First-principles data

We ran LAK on r2SCAN geometries on an O atom (bonded to 1 Ga and 3 Zn; 2.78 Å from the defect) at an O vacancy holding one H (charge -1; as H on metal; the missing O was bonded to 3 In and 1 Ga; nearest metals Ga at 1.5 Å, Zn at 1.9 Å, Ga at 2.2 Å, Zn at 3.2 Å and Ga at 3.3 Å) in am-InGaZnO4 (remark: such values missed their lab check; a learned potential made the glass; metals trap two of the electrons, and in HSE06 such forms are almost never as stable as charge +1) and found that its C_Q(¹⁷O) is -3.17 MHz.